Calculated properties

[r2SCAN] Eu2HF3 (Pn-3m): net magnetization = 2.3 Bohr magnetons per atom
[r2SCAN+U] orthorhombic Mo7O(P2O7)6 (Amm2) (remark: the magnetic order is undecided): net magnetization = 0.2 Bohr magnetons per atom
[r2SCAN] RbKPa2Si4O14 (Amm2): net magnetization = 0.0 Bohr magnetons per atom
[r2SCAN] orthorhombic Y2Co2ZnSi3 (Amm2): net magnetization = 0.0 Bohr magnetons per atom
[r2SCAN+rVV10] orthorhombic CsPbBr3 (Cmcm): net magnetization = 0.0 Bohr magnetons per atom
[r2SCAN] rhombohedral Ba3Y4O9 (R3): net magnetization = 0.0 Bohr magnetons per atom
[r2SCAN] tetragonal Na2PbP4O12 (I4/mcm): net magnetization = 0.0 Bohr magnetons per atom
[PBEsol] orthorhombic Ra2YInO5 (Ima2): net magnetization = 0.0 Bohr magnetons per atom